A substitutional osmium impurity at the tin site ($\mathrm{Os_{Sn}}$) in rutile SnO$_2$ [P4$_2$/mnm, tetragonal] (spin state with total moment 0 μB for defect charge +2 and 1 μB for defect charge +1, metastable form of the defect at charge +1) was studied in DD-r²SCAN (remark: a lower electronic state was found; such values missed their lab check), where its vertical emission energy for radiative electron capture at charge state +2 equals 1.64 eV, its vertical optical ionization energy, electron to the conduction band, initial charge state +1 equals 3.44 eV, its vertical transition energy for radiative hole capture, initial charge state +1 equals 0.55 eV and its vertical hole photoionization energy of the defect in charge state +2 equals 2.35 eV.

The vacancy–tin complex ($\mathrm{V_{N}}$–$\mathrm{Sn_{Ga}}$) in wurtzite GaN (charge +1, spin 1/2, about C1 symmetry, nucleus: Ga with 4 N at 1.93 to 1.95 Å, 6.51 Å from the atom with the most spin) was studied in HSE06 (remark: the isotropic part lacks core polarization), where its Fermi contact term for ⁶⁹Ga equals 47.5 MHz and its anisotropic part (A∥ − a$_{iso}$)/2 of the ⁶⁹Ga hyperfine interaction equals 2.23 MHz.